Simulation summary

r2SCAN predicts that Al2 Cu3 Pd3 [#47] has an average partial charge on palladium by Bader partitioning of -1.04 e, an average partial charge on copper by Bader partitioning of -0.12 e and an average partial charge on aluminum by Bader partitioning of 1.74 e.
r2SCAN gives Nb4 Ni6 Ta3 [#166] an average partial charge on tantalum by Bader partitioning of 0.56 e, an average partial charge on niobium by Bader partitioning of 0.71 e and an average partial charge on nickel by Bader partitioning of -0.75 e.